Computed values

Compound	Case	Theory	Remark	Vertical distance between the adjacent surface atomic planes of layers 1 and 2, counted from the bottom [angstrom]	Vertical distance between the adjacent surface atomic planes of layers 2 and 3, counted from the bottom [angstrom]	Vertical distance between the adjacent surface atomic planes of layers 3 and 4, counted from the bottom [angstrom]
a 4-layer stack of MoS2 in AbA BaB AcA CaC stacking	sites lettered from the bottom, anions in capitals	LDA	not checked against measurements	2.925	2.897	2.924